Simulation summary

[GGA-PBEsol] HfZrSe4 [C2/m, #12], two-dimensional (2D) nanosheet, 1 monolayer: electron affinity = 5.16 eV
[r²SCAN] Ga3AsSb2 [Cmc21, #36], (1 1 0) facet, film thickness 12.4 Å: ionization energy = 4.90 eV
[PBE+D3(BJ)] BiSbBr6 [C2, #5]: mass per unit volume = 4.841 g/cm3, mean nearest-neighbour distance = 2.835 Å, lattice constant a = 7.067 Å, lattice parameter b = 12.24 Å, c-axis lattice parameter = 6.831 Å, ∠(a, c) of the conventional cell = 109.9 °
[r²SCAN+rVV10] GeSi3 [P3m1, #156], v_Si^× (site 4 of 9), 48-atom host supercell: calculated energy separation between the highest filled and lowest empty states = 0.000 eV
[DFT-LDA] In7PAs6 [R3, #146], Pb_In (site 1 of 3), sublattice concentration 1/14 (remark: doubtful: it includes the strain energy of another functional's geometry): energy of substitution = 1.32 eV
[GGA-PBE] Al6As3SbP2 [Cm, #8], (0 1 0) facet, film thickness 18.1 Å (remark: doubtful: it includes the strain energy of another functional's geometry): specific surface energy = 0.86 J/m²
[HSE06@PBE] AgInS2 [Pna21], (010) surface, 8.2 Å film: electron affinity = 4.35 eV
[GGA-PBEsol] α-MoSi2 [I4/mmm], (001) surface, 3.9 Å film: specific surface energy = 2.59 J/m²